When AgGaO2 (space group Pna21) is calculated with r2SCAN, the median energy of optical excitations is 6.699 eV.
When CdPdCs2Br6 (space group I4/mmm) is calculated with LDA, the median energy of optical excitations is 3.797 eV.
When SnK2Cl4I2 (space group I4/mmm) (lattice parameters set to Rb2SnCl4I2 values) is calculated with PBEsol, the median energy of optical excitations is 7.125 eV.
When BiCd2SbO6 (space group R-3) (lattice parameters set to Zn2BiSbO6 values) is calculated with PBEsol, the median energy of optical excitations is 6.691 eV.
We ran mTASK on calcium silicofluoride (CaSiF6) (space group R-3) and found that its median energy of optical excitations is 23.68 eV.
When GaAlCs2C4O12 (space group P-1) (-1% axial strain in the [100] direction) is calculated with mBJ, the median energy of optical excitations is 15.42 eV.
When CuLi2SbS4 (space group Pc) (under biaxial strain of -2% in the (001) plane) is calculated with r2SCAN, the median energy of optical excitations is 5.258 eV, the total energy per atom referenced to zero strain is 3.882 meV per atom and the mean in-plane stress σ_∥ (positive = tensile) is -1.487 GPa.
We ran LDA on carbon monoxide (CO) (space group Pnma) (under 0.5 GPa) and found that its median energy of optical excitations is 10.22 eV.
When MgPb3S4 (space group Cmmm) is calculated with LDA, the median energy of optical excitations is 3.134 eV.
We ran r2SCAN-L on Zn2BaAs2 (space group P-3m1) (under biaxial strain of -1% in the (0001) plane) and found that its median energy of optical excitations is 3.363 eV, its total energy per atom referenced to zero strain is 0.841 meV per atom and its mean in-plane stress σ_∥ (positive = tensile) is -1.227 GPa.
When AgBGeS4 (space group I-4) is calculated with vdW-DF2, the median energy of optical excitations is 4.354 eV.
When chalcopyrite AISe (space group I-42d) (+2.4% axial strain in the [001] direction) is calculated with r2SCAN, the median energy of optical excitations is 4.056 eV, the total energy per atom referenced to zero strain is 1.114 meV per atom and the uniaxial stress (tension positive) is 0.558 GPa.
We ran MS-PBEl on SnS2 (space group P63/mmc) and found that its median energy of optical excitations is 5.019 eV.
When AlGa4InSb6 (space group Pmm2) is calculated with PBEsol, the median energy of optical excitations is 2.960 eV.
We ran r2SCAN on strontium dioxide (SrO2) (space group Pnma) (under biaxial strain of -0.8% in the (001) plane) and found that its median energy of optical excitations is 10.09 eV and its mean in-plane stress σ_∥ (positive = tensile) is -0.732 GPa.
When stillwellite-type lead borophosphate (under biaxial strain of -1.2% in the (10-10) plane) is calculated with PBEsol, the median energy of optical excitations is 8.963 eV, the total energy per atom referenced to zero strain is 2.405 meV per atom and the mean in-plane stress σ_∥ (positive = tensile) is -2.493 GPa.